Computed values

We ran r2SCAN on YZr2N3 (I4/mmm, #139) and found that its superconducting gap variation across the Fermi surface (r2SCAN, SOC-corrected where applicable) is 38 %, its r2SCAN London penetration depth λ_L in the clean limit, including any SOC correction is 41 nm, its r2SCAN superconducting coherence length in the clean limit, including any spin-orbit correction is 85 nm, its product λ⟨ω²⟩ of EPC constant and mean square phonon frequency in r2SCAN, with any SOC correction is 961 meV² and its electron-phonon-coupling-weighted log-average phonon energy is 29.0 meV.
We ran r2SCAN on NdRu2B2 (Fddd) and found that its superconducting gap variation across the Fermi surface (r2SCAN, SOC-corrected where applicable) is 82 %, its r2SCAN London penetration depth λ_L in the clean limit, including any SOC correction is 84 nm, its r2SCAN superconducting coherence length in the clean limit, including any spin-orbit correction is 315 nm, its product λ⟨ω²⟩ of EPC constant and mean square phonon frequency in r2SCAN, with any SOC correction is 508 meV² and its electron-phonon-coupling-weighted log-average phonon energy is 19.5 meV.
We ran r2SCAN on rock-salt ScS (Fm-3m) and found that its superconducting gap variation across the Fermi surface (r2SCAN, SOC-corrected where applicable) is 54 %, its r2SCAN London penetration depth λ_L in the clean limit, including any SOC correction is 40 nm, its r2SCAN superconducting coherence length in the clean limit, including any spin-orbit correction is 62 nm, its product λ⟨ω²⟩ of EPC constant and mean square phonon frequency in r2SCAN, with any SOC correction is 327 meV² and its electron-phonon-coupling-weighted log-average phonon energy is 16.0 meV.
When Li3Sc5O8 (R-3m, #166) is calculated with r2SCAN, the superconducting gap variation across the Fermi surface (r2SCAN, SOC-corrected where applicable) is 61 %, the r2SCAN London penetration depth λ_L in the clean limit, including any SOC correction is 66 nm, the r2SCAN superconducting coherence length in the clean limit, including any spin-orbit correction is 119 nm, the product λ⟨ω²⟩ of EPC constant and mean square phonon frequency in r2SCAN, with any SOC correction is 786 meV², the logarithmic average phonon frequency ω_log in r2SCAN, including any spin-orbit correction is 33.4 meV and the thermodynamic critical field H_c at 0 K is 33 mT.